DFT results

r²SCAN gives the Ag-decorated Σ5(001) twist GB in fcc-Rh (1.38 at/nm² of solute) (remark: this method missed its lab check) an impurity segregation energy at its preferred segregation site, relative to its preferred site in bulk rhodium (negative if bound) of -0.71 eV.